Calculated properties

crystal  symmetry  functional  plasma energy ħω_p [eV]  Fermi-surface rms average of vF [×10⁵ m/s]  resistivity–mean free path product (ρλ) [×10⁻¹⁶ Ω m²]  lowest free-carrier plasma energy [eV]  largest principal plasma frequency [eV]  resistivity scaling figure of merit ρλ for the best axis [×10⁻¹⁶ Ω m²]
Ca4NiZn3  Pmm2  DFT (r2SCAN)  4.03  4.65  15.6  2.92  4.95  10.6
molybdenum diarsenide  C2/m, no. 12  DFT (r2SCAN)  2.79  4.01  27.0  1.91  3.78  16.0
BaMgIn2Sn  Imm2  DFT (r2SCAN)  2.59  5.46  43.2  2.01  3.09  32.0
Fe6GeSi  P4/mmm  DFT (r2SCAN)  5.25  5.70  11.1  5.23  5.26  11.0
CaMgZn  Cmcm, no. 63  DFT (r2SCAN)  5.37  6.50  12.2  4.88  6.12  10.5
La2YNi2  Cmmm, no. 65  DFT (r2SCAN)  3.12  3.77  20.4  2.22  3.64  15.8
Rb3Ce3CdS8  R-3m, no. 166  r2SCAN+rVV10  0.14  0.13  376  0.02  0.17  253
V5W2Mo4  C2/m, no. 12  DFT (r2SCAN)  6.04  5.41  8.10  5.41  6.82  6.46
MgIr2B2  Fddd  DFT (r2SCAN)  2.09  5.53  67.2  1.07  2.98  34.9
Ag5S2F  Cm, no. 8  DFT (r2SCAN)  0.74  2.25  226  0.68  0.81  199
Mg4IrZn2  R-3m, no. 166  DFT (r2SCAN)  5.01  8.52  17.1  3.61  5.59  13.8
NbRhPdCu  I-4m2  DFT (r2SCAN)  4.84  5.39  11.6  4.41  5.61  8.68
ZrTi4Ni  P4/mmm, no. 123  DFT (r2SCAN)  3.53  2.88  12.0  3.12  3.71  10.6
CoSnSe3  P2_1/m, no. 11  r2SCAN+rVV10  1.80  3.05  49.9  1.08  2.60  24.7
VIr3Ga2  P4/mmm, no. 123  DFT (r2SCAN)  4.63  5.58  14.4  4.28  5.27  11.3
Mg2HfPd8  C2/m, no. 12  DFT (r2SCAN)  3.46  3.80  18.6  2.90  3.91  16.9